Computed values

## Ca₃Pt₃Ni₂PdGe₆ (F222)
HSE12 results
remark: doubtful: it includes the strain energy of another functional's geometry
ΔH_mix relative to CaPtPdGe₂ (I-4m2) and CaPtNiGe₂ (I-4m2): -10.62 meV per atom